Calculated properties

LAK with a full core hole on r²SCAN geometries predicts that an O atom (of a hydroxyl; neighbours Ga at 1.89 Å (which has 4 O), Zn at 2.01 Å (5 O); H at 0.971 Å; 0.97 Å from the defect) at interstitial H (charge +1; as a hydroxyl; nearest metals Zn at 2.2 Å, Ga at 2.4 Å, In at 2.7 Å, Ga at 2.8 Å and In at 2.9 Å) in glassy InGaZnO4 (broadened by 1 eV, energy scale aligned to the experimental peak of ZnO) (remark: such values missed their lab check; a learned potential made the glass) has an O K-edge absorption onset at a cross section of 0.25 Mb of 533.53 eV, a center of gravity of the O K-edge absorption from 528 to 548 eV of 539.37 eV, an O K-edge XAS peak position (1st of 2 peaks) of 536.7 eV and a position of the 2nd of 2 oxygen K-edge absorption peaks of 544.1 eV.